Relaxed structures from a DFT study of O on As's site at the Al core of the 90° Shockley partial in AlAs (F-43m)

They can include metastable forms and reference structures, such as a clean host or a free molecule. Learned potentials proposed many of the starting structures, and made any amorphous part.

The host after the guest has left (288 Al and 288 As atoms), relaxed in r2SCAN:
576
Lattice="19.6482 -19.728 0.0167 22.0094 19.728 -0.0284 0 0 16.0645" pbc="T T T"
As 20.443 -16.856 0.039
Al 22.73 -16.02 0.039
As 15.686 -13.562 0.027
As 22.635 -13.558 0.022
Al 18.009 -12.74 0.022
Al 24.917 -12.69 0.014
As 10.99 -10.277 0.03
As 17.981 -10.273 0.01
Al 20.302 -9.452 0.006
Al 13.324 -9.445 0.011
Al 29.547 -6.207 0.003
Al 8.607 -6.142 0.029
As 36.287 -3.785 -0.003
As 8.517 -3.681 0.036
Al 3.817 -2.873 0.035
As 38.303 -0.43 -0.005
As 35.491 2.827 0.029
As 7.626 2.881 0.001
Al 37.81 3.7 0.012
As 30.655 6.11 0.021
As 16.758 6.215 -0.008
As 23.638 6.176 -0.01
Al 19.059 7.02 -0.009
Al 25.974 6.983 -0.003
Al 32.995 6.956 0.008
As 26.001 9.449 0.001
As 19.067 9.468 -0.002
Al 14.462 10.235 0.009
Al 21.372 10.287 -0.004
Al 28.33 10.266 0.009
As 14.436 12.671 0.043
As 21.325 12.743 0.001
As 28.299 12.736 0.003
Al 16.726 13.501 -0.006
Al 23.634 13.562 0.001
As 23.521 16.02 0.002
Al 18.896 16.833 -0.002
As 3.476 -0.422 0.111
Al 1.142 0.418 0.063
Al 7.914 0.407 0.08
Al 30.654 3.622 0.053
Al 31.94 -3.019 0.169
Al 13.968 0.626 0.236
As 32.505 -0.615 0.666
Al 11.652 0.625 1.378
As 34.767 -0.61 1.799
As 12.26 -3.582 1.872
As 28.817 -0.471 1.872
Al 24.392 0.429 1.915
As 10.973 2.946 1.938
As 16.989 -16.847 2.044
Al 19.295 -16.019 2.046
As 19.177 -13.559 2.031
As 26.065 -13.524 2.003
Al 14.478 -12.775 2.034
Al 21.483 -12.735 2.027
As 14.477 -10.287 2.025
As 21.452 -10.275 2.014
As 28.334 -10.264 1.994
Al 16.812 -9.462 2.019
Al 30.651 -9.511 1.998
Al 9.831 -9.415 2.041
Al 23.756 -9.441 2.011
As 30.643 -7.086 1.999
As 16.859 -6.989 2.012
As 23.787 -6.985 2
As 9.844 -6.916 2.031
Al 19.196 -6.168 2.005
Al 26.098 -6.171 1.995
Al 12.19 -6.075 1.964
As 5.036 -3.681 2.049
As 19.334 -3.703 1.997
As 26.193 -3.713 1.978
Al 35.154 -3.039 2.022
Al 21.677 -2.859 1.985
Al 28.509 -2.929 1.986
Al 14.7 -2.829 1.971
As 15.291 -0.432 2.009
As 22.035 -0.409 1.957
Al 17.56 0.421 1.999
Al 39.343 0.428 2.023
As 4.229 2.867 2.025
As 17.778 2.879 1.99
As 24.701 2.88 1.976
Al 34.202 3.57 2.025
Al 20.086 3.719 1.996
Al 27.079 3.669 1.986
Al 6.481 3.759 1.982
Al 13.234 3.82 1.956
As 27.147 6.144 1.999
As 34.152 6.074 2.012
As 13.302 6.245 1.996
As 20.182 6.177 2.001
Al 8.704 7.032 1.96
Al 15.611 7.01 2
Al 22.499 7.004 2.003
Al 29.494 6.953 2.035
As 15.615 9.445 2.017
As 29.517 9.443 2.018
As 22.524 9.464 2.009
Al 17.912 10.273 2.01
Al 24.845 10.284 2.012
As 17.866 12.721 2.02
As 24.812 12.749 2.014
Al 20.158 13.555 2.012
Al 27.133 13.581 2.016
As 20.042 16.01 2.014
Al 22.329 16.847 2.01
As 22.024 19.304 2.029
Al 32.939 -6.308 2.093
Al 7.355 -2.806 2.078
Al 4.652 0.423 2.1
As 31.765 2.783 2.106
As 32.9 -3.885 2.203
As 7.034 -0.354 2.221
Al 31.067 0.402 2.345
As 11.812 -0.389 3.694
Al 11.197 -2.771 3.936
Al 14.103 0.42 3.939
Al 27.727 0.39 3.875
As 14.338 2.879 3.942
Al 9.848 3.82 3.943
As 15.679 -13.574 4.039
As 22.631 -13.569 4.036
Al 18.002 -12.749 4.036
Al 24.922 -12.736 4.023
As 10.993 -10.282 4.042
As 17.979 -10.283 4.026
As 24.883 -10.287 4.016
Al 20.298 -9.458 4.021
Al 27.183 -9.481 4.005
Al 13.316 -9.417 4.024
As 20.34 -6.995 4.011
As 27.18 -7.047 4.003
As 13.339 -6.919 4.001
Al 29.499 -6.328 4.006
Al 22.656 -6.159 4.005
Al 15.701 -6.149 4.016
Al 8.687 -6.028 4.042
As 29.494 -3.916 3.977
As 15.815 -3.679 4.008
As 22.782 -3.7 3.993
As 8.724 -3.505 4.048
Al 3.799 -2.877 4.048
Al 18.201 -2.868 4.004
Al 25.106 -2.871 3.986
As 18.626 -0.425 4.019
As 25.402 -0.418 3.963
As 38.127 -0.423 3.962
Al 20.963 0.426 4
Al 35.738 0.403 3.97
As 28.224 2.826 4.01
As 21.217 2.881 4
As 35.457 2.853 4.021
As 7.569 3.005 4.013
Al 16.639 3.711 3.981
Al 23.559 3.708 3.997
Al 37.794 3.687 4.013
As 16.728 6.163 4.006
As 23.657 6.173 4.005
As 9.856 6.252 3.96
Al 32.995 6.947 4.027
Al 12.154 7.036 3.991
Al 19.034 6.995 4.007
Al 25.995 6.987 4.012
As 19.052 9.449 4.019
As 12.151 9.461 4.005
As 26.029 9.464 4.014
Al 14.466 10.226 4.031
Al 21.359 10.279 4.017
Al 28.36 10.305 4.024
As 21.315 12.737 4.023
As 28.366 12.797 4.017
Al 16.713 13.523 4.036
Al 23.623 13.559 4.019
As 23.505 16.018 4.021
Al 18.869 16.852 4.012
As 20.451 -16.856 4.055
Al 22.744 -16.026 4.051
As 36.265 -3.755 4.072
As 3.477 -0.421 4.075
Al 1.134 0.417 4.056
Al 30.637 3.623 4.113
As 30.65 6.11 4.063
As 14.442 12.652 4.072
Al 31.716 -3.03 4.188
Al 8.057 0.611 4.297
As 31.213 -0.617 4.584
Al 10.402 0.672 5.364
As 28.902 -0.632 5.745
As 10.969 2.988 5.939
Al 13.244 3.77 5.913
As 19.164 -13.571 6.047
As 26.064 -13.522 6.046
Al 14.514 -12.734 6.048
Al 21.472 -12.748 6.042
As 14.493 -10.258 6.029
As 21.439 -10.288 6.032
As 28.334 -10.27 6.014
Al 16.825 -9.451 6.033
Al 23.743 -9.457 6.021
Al 30.646 -9.495 6.03
As 30.629 -7.069 6.036
As 16.868 -6.984 6.019
As 23.765 -7.004 6.015
As 9.844 -6.921 6.047
Al 19.204 -6.168 6.02
Al 26.075 -6.205 6.011
Al 12.189 -6.084 6.029
As 26.147 -3.757 5.999
As 5.026 -3.704 6.042
As 19.341 -3.705 6.008
As 12.251 -3.582 6.031
Al 28.47 -3.046 5.986
Al 14.673 -2.881 6.039
Al 21.686 -2.864 6.009
Al 7.34 -2.832 6.041
As 34.821 -0.457 6.025
As 15.113 -0.429 5.999
As 22.039 -0.417 6.018
Al 17.494 0.425 6.003
Al 24.379 0.426 6.013
Al 39.258 0.41 6.014
As 4.231 2.872 6.049
As 17.742 2.876 6.002
As 24.693 2.879 6.01
Al 20.076 3.708 6.004
Al 27.065 3.672 6.017
Al 6.488 3.764 6.038
As 27.145 6.146 6.024
As 13.295 6.203 5.99
As 20.174 6.166 6.012
As 34.203 6.158 6.035
Al 8.708 7.024 5.978
Al 15.6 7 6.009
Al 22.497 6.992 6.012
As 15.608 9.438 6.041
As 22.522 9.453 6.02
As 29.515 9.45 6.038
Al 17.904 10.273 6.028
Al 24.844 10.272 6.021
As 17.859 12.723 6.046
As 24.809 12.736 6.021
Al 20.148 13.568 6.028
Al 27.129 13.564 6.02
As 20.028 16.028 6.029
Al 22.318 16.859 6.025
As 21.99 19.315 6.02
As 16.958 -16.856 6.056
Al 19.273 -16.034 6.056
Al 9.832 -9.423 6.052
Al 32.926 -6.271 6.084
As 32.871 -3.847 6.148
Al 35.088 -2.914 6.067
Al 4.532 0.418 6.111
As 31.955 2.841 6.101
Al 34.279 3.686 6.063
Al 29.49 6.962 6.064
As 6.837 -0.418 6.164
Al 32.549 0.431 6.316
As 10.508 -0.34 7.775
Al 28.062 0.345 7.909
Al 9.854 3.816 7.94
Al 24.91 -12.705 8.038
As 17.977 -10.276 8.046
As 24.88 -10.265 8.032
Al 20.298 -9.456 8.041
Al 27.185 -9.469 8.021
Al 13.324 -9.447 8.043
As 13.365 -6.965 8.018
As 20.338 -6.991 8.033
As 27.184 -7.035 8.022
Al 29.489 -6.266 8.041
Al 15.716 -6.173 8.033
Al 22.659 -6.16 8.027
As 29.516 -3.849 8.03
As 15.853 -3.705 8.024
As 22.792 -3.699 8.019
Al 18.22 -2.882 8.021
Al 25.12 -2.851 8.011
Al 10.884 -2.808 7.981
As 18.567 -0.43 8.017
As 25.587 -0.42 7.954
As 38.188 -0.42 8.047
Al 20.907 0.424 8.008
Al 14.451 0.655 8.011
As 28.276 2.814 7.992
As 7.632 2.889 8.031
As 21.197 2.876 8.014
As 14.318 3.031 7.998
Al 23.544 3.708 8.014
Al 37.783 3.689 8.046
Al 16.676 3.758 8.012
As 9.853 6.241 7.991
As 16.733 6.194 8.023
As 23.642 6.169 8.023
Al 12.161 7.004 8.001
Al 19.045 7.006 8.021
Al 25.982 6.976 8.03
As 12.157 9.433 8.013
As 26.009 9.447 8.033
As 19.058 9.456 8.031
Al 14.455 10.252 8.046
Al 21.366 10.285 8.026
Al 28.339 10.271 8.047
As 21.323 12.743 8.029
As 28.315 12.748 8.036
Al 16.693 13.555 8.047
Al 23.632 13.565 8.028
As 23.523 16.024 8.025
Al 18.85 16.856 8.038
As 20.441 -16.858 8.064
Al 22.731 -16.026 8.064
As 15.681 -13.567 8.06
As 22.628 -13.568 8.05
Al 18.001 -12.744 8.057
As 10.991 -10.281 8.064
Al 8.627 -6.126 8.057
As 8.554 -3.65 8.062
As 36.229 -3.725 8.082
Al 31.769 -2.951 8.141
Al 3.822 -2.868 8.059
As 31.455 -0.584 8.133
As 3.47 -0.419 8.127
Al 1.119 0.414 8.068
Al 8.037 0.44 8.099
Al 35.806 0.35 8.145
As 35.468 2.829 8.062
Al 30.673 3.579 8.099
As 30.667 6.083 8.061
Al 32.997 6.948 8.05
As 14.416 12.691 8.083
As 12.244 -3.618 9.932
Al 24.387 0.414 9.947
Al 11.02 0.651 9.901
As 26.065 -13.517 10.032
As 21.448 -10.281 10.047
As 28.338 -10.261 10.026
Al 30.657 -9.504 10.035
Al 23.751 -9.449 10.044
As 30.646 -7.081 10.031
As 23.778 -6.996 10.036
Al 19.196 -6.169 10.042
Al 26.087 -6.183 10.03
Al 12.184 -6.111 10.005
As 19.33 -3.702 10.04
As 26.177 -3.731 10.023
Al 14.663 -2.882 10.001
Al 21.676 -2.864 10.023
Al 28.485 -2.925 10.026
As 28.832 -0.485 10.043
As 15.099 -0.423 10.047
As 22.015 -0.413 10.009
Al 17.479 0.427 10.021
Al 39.338 0.418 10.034
As 17.74 2.876 10.022
As 24.704 2.867 10.01
As 10.914 3.038 10.012
Al 27.09 3.647 10.011
Al 20.07 3.711 10.019
Al 6.484 3.771 10.021
As 27.15 6.127 10.03
As 13.284 6.217 10.028
As 20.171 6.168 10.029
Al 8.703 7.038 9.999
Al 15.598 7 10.038
Al 22.492 7 10.029
As 15.605 9.439 10.047
As 22.523 9.462 10.035
Al 17.902 10.273 10.038
Al 24.845 10.286 10.037
As 17.859 12.722 10.041
As 24.817 12.754 10.038
Al 20.151 13.558 10.037
Al 27.139 13.589 10.044
As 20.038 16.011 10.03
Al 22.325 16.847 10.03
As 22.02 19.302 10.035
As 16.983 -16.851 10.071
Al 19.286 -16.023 10.071
As 19.176 -13.562 10.061
Al 14.479 -12.775 10.069
Al 21.481 -12.74 10.057
As 14.478 -10.286 10.057
Al 16.812 -9.46 10.056
Al 9.827 -9.427 10.074
As 16.856 -6.985 10.054
As 9.835 -6.926 10.066
Al 32.915 -6.204 10.105
As 5.049 -3.668 10.074
Al 7.371 -2.796 10.102
Al 35.106 -2.808 10.091
As 34.582 -0.433 10.095
Al 4.672 0.432 10.102
As 31.81 2.735 10.147
As 4.236 2.872 10.052
Al 34.221 3.558 10.08
Al 13.234 3.79 10.062
As 34.159 6.07 10.052
Al 29.502 6.929 10.069
As 29.517 9.426 10.053
As 32.867 -3.764 10.171
As 7.089 -0.333 10.218
Al 31.254 0.301 10.328
As 11.804 -0.454 11.896
Al 27.679 0.397 11.946
Al 35.913 0.379 11.921
As 24.885 -10.287 12.049
Al 27.185 -9.48 12.038
As 20.341 -6.996 12.047
As 27.185 -7.048 12.036
As 13.337 -6.929 12.043
Al 29.503 -6.327 12.037
Al 22.657 -6.163 12.042
As 29.497 -3.919 12.012
As 22.779 -3.705 12.034
Al 11.157 -2.853 12.004
Al 18.179 -2.865 12.038
Al 25.101 -2.88 12.025
As 25.37 -0.426 12.012
Al 20.882 0.426 12.019
As 14.332 2.891 12.031
As 21.197 2.876 12.023
Al 16.642 3.715 12.041
Al 23.544 3.705 12.013
Al 37.804 3.699 12.049
As 16.722 6.164 12.042
As 23.648 6.171 12.03
As 9.849 6.281 12.013
Al 12.158 7.035 12.041
Al 19.032 6.991 12.038
Al 25.986 6.987 12.03
As 19.053 9.443 12.04
As 12.157 9.462 12.037
As 26.022 9.463 12.04
Al 21.359 10.277 12.042
As 21.317 12.734 12.043
As 28.356 12.792 12.048
Al 23.624 13.558 12.044
As 23.508 16.016 12.04
Al 18.89 16.855 12.042
As 20.449 -16.855 12.078
Al 22.741 -16.024 12.08
As 15.692 -13.563 12.071
As 22.632 -13.568 12.065
Al 18.01 -12.742 12.068
Al 24.923 -12.734 12.059
As 10.991 -10.289 12.076
As 17.984 -10.278 12.059
Al 20.302 -9.457 12.055
Al 13.316 -9.426 12.059
Al 15.692 -6.135 12.053
Al 8.676 -6.043 12.081
As 15.79 -3.653 12.053
As 36.277 -3.737 12.054
As 8.695 -3.518 12.092
Al 3.8 -2.875 12.073
As 3.478 -0.419 12.064
As 18.508 -0.412 12.064
As 38.268 -0.418 12.053
Al 1.143 0.419 12.053
Al 14.076 0.453 12.1
As 28.22 2.823 12.053
As 35.497 2.841 12.071
As 7.549 3.026 12.063
Al 30.653 3.57 12.136
Al 9.817 3.861 12.077
As 30.658 6.073 12.099
Al 32.996 6.939 12.056
Al 14.462 10.255 12.053
Al 28.355 10.299 12.051
As 14.436 12.689 12.069
Al 16.715 13.546 12.05
Al 31.72 -3.034 12.219
Al 8.036 0.636 12.342
As 31.254 -0.623 12.744
Al 10.335 0.629 13.522
As 28.933 -0.613 13.784
As 16.864 -6.979 14.049
As 23.779 -6.998 14.05
Al 19.2 -6.164 14.05
Al 26.091 -6.199 14.045
As 26.172 -3.751 14.036
As 19.329 -3.703 14.037
Al 28.493 -3.024 14.007
Al 21.67 -2.864 14.037
As 34.913 -0.457 13.979
As 21.99 -0.413 14.027
Al 24.318 0.443 14.015
Al 39.385 0.428 14.044
As 17.749 2.87 14.043
As 24.675 2.889 14.033
As 10.979 2.958 14.004
Al 20.071 3.705 14.035
Al 27.042 3.7 14.024
Al 13.262 3.763 14.046
As 13.294 6.201 14.033
As 20.173 6.165 14.043
As 27.133 6.166 14.049
Al 8.702 7.041 14.036
Al 22.493 6.992 14.04
As 22.519 9.453 14.049
Al 17.91 10.263 14.05
Al 24.839 10.27 14.05
As 17.873 12.709 14.047
As 16.98 -16.849 14.091
Al 19.288 -16.025 14.089
As 19.176 -13.564 14.079
As 26.06 -13.514 14.084
Al 14.517 -12.736 14.077
Al 21.482 -12.742 14.075
As 14.494 -10.261 14.064
As 21.448 -10.282 14.064
As 28.338 -10.252 14.052
Al 23.752 -9.451 14.055
Al 30.653 -9.486 14.065
Al 9.828 -9.425 14.081
Al 16.824 -9.447 14.063
As 30.65 -7.056 14.065
As 9.838 -6.926 14.084
Al 32.953 -6.273 14.109
Al 12.184 -6.093 14.071
As 5.008 -3.709 14.075
As 12.246 -3.597 14.084
Al 35.152 -2.919 14.061
Al 7.313 -2.822 14.089
Al 14.655 -2.809 14.089
Al 4.482 0.415 14.122
Al 17.373 0.427 14.089
As 4.212 2.874 14.083
Al 34.307 3.678 14.081
Al 6.469 3.769 14.098
As 34.204 6.151 14.068
Al 15.598 7.002 14.051
Al 29.485 6.962 14.076
As 15.608 9.444 14.058
As 29.511 9.448 14.064
As 24.801 12.734 14.051
Al 20.162 13.557 14.054
Al 27.119 13.56 14.052
As 20.054 16.013 14.05
Al 22.34 16.853 14.055
As 22.079 19.315 14.059
As 32.927 -3.842 14.165
As 6.761 -0.415 14.162
As 14.986 -0.356 14.203
As 31.97 2.813 14.171
Al 32.665 0.428 14.441
As 10.202 -0.415 15.775
As 25.54 -0.41 15.95
Al 27.937 0.417 15.881
As 15.848 -3.698 16.047
As 22.791 -3.693 16.043
Al 25.12 -2.856 16.031
Al 10.829 -2.802 15.993
As 18.58 -0.428 16.03
Al 20.899 0.432 16.029
Al 35.984 0.385 15.977
As 21.2 2.883 16.046
As 28.248 2.859 16.009
As 14.414 3.019 16.049
Al 23.537 3.717 16.043
Al 9.87 3.789 16.015
As 9.853 6.226 16.024
Al 12.158 7.006 16.042
As 12.158 9.436 16.044
As 24.898 -10.244 16.067
Al 27.205 -9.434 16.058
As 13.367 -6.966 16.055
As 20.341 -6.987 16.061
As 27.231 -6.987 16.057
Al 15.715 -6.161 16.061
Al 22.661 -6.156 16.056
As 29.615 -3.748 16.055
Al 18.209 -2.872 16.051
Al 16.698 3.778 16.052
